Calculated properties

1. low-density amorphous structure of InGaZnO₄ at 5.53 grams per cubic centimetre, Zn atom (bonded to 4 O; 2.29 Å from the defect) at interstitial H (charge +1; as a hydroxyl; nearest metals Zn at 2.3 Å, Ga at 2.5 Å, In at 2.6 Å, Zn at 2.8 Å and In at 2.9 Å): HSE06 on r2SCAN geometries (remark: such values missed their lab check; a learned potential made the glass) quadrupole coupling C_Q of ⁶⁷Zn -13.4 MHz